Task: estimate the HSE result for orthorhombic CdCu<sub>4</sub>HgSn<sub>2</sub>Te<sub>8</sub> [No. 38] (remark: doubtful: it includes the strain energy of another functional's geometry).
Answer: formation energy -0.31 eV per atom